LAK ΔSCF on r²SCAN geometries run on amorphous InGaZnO4, Ga atom (neighbours O at 1.82, 1.84, 1.84 and 1.87 Å; nearest metal Ga at 3.08 Å), defect-free, quenched sample 2 (remark: not checked against measurements; a learned potential made the glass) finished: core-electron binding energy shift ΔCEBE of Ga 2p from the Ga mean in the defect-free film = -0.06 eV